In3AlGaP2As3 (Pm) by Hartree-Fock → computed direct gap E_g,dir 6.681 eV
InGaO3 (indium gallium oxide) (#169), -1% [0001] uniaxial strain by HSEsol → computed direct gap E_g,dir 3.559 eV; vs observed: unstrained InGaO3 (β-Ga2O3 type, C2/m): band gap 3.3 eV (approximate)
Al2 In3 P1 Sb4 (#5), biaxially strained by -3% in the (001) plane by evGW@r²SCAN → computed direct gap E_g,dir 1.499 eV
tetragonal silver thiogallate by rSCAN → computed direct gap E_g,dir 1.525 eV; vs observed: band gap 2.73 eV (direct)
Na4AuH3 (sodium gold hydride) (#69) by hybrid DFT (HSE06) → computed direct gap E_g,dir 1.761 eV
Ga1 In1 Li2 Se2 Te2 (#1) by LMBJ → computed direct gap E_g,dir 1.072 eV
RbCaH3 (Pm-3m), +2.4% biaxial strain in the (001) plane, other dimensions held by TPSS → computed direct gap E_g,dir 3.680 eV
ZnIn2SnN4 (zinc indium tin nitride) (#6) by HISS → computed direct gap E_g,dir 1.445 eV, hole effective mass m_h* harmonically averaged over directions 0.403 mₑ
BeZn3Se4 (P-43m), -3% uniaxial strain along [001] by DD-r²SCANH → computed direct gap E_g,dir 3.319 eV
Ba1 Ca1 H1 N1 (#186) by WC → computed direct gap E_g,dir 1.837 eV
C12H9NOS2 (P21/c), at 1 GPa by rVV10 (remark: doubtful: the cell isn't fully relaxed) → computed direct gap E_g,dir 2.408 eV
Cs2PbTe2 (cesium lead telluride) (#72), biaxially strained by -1.2% in the (001) plane by SCAN+rVV10 → computed direct gap E_g,dir 1.790 eV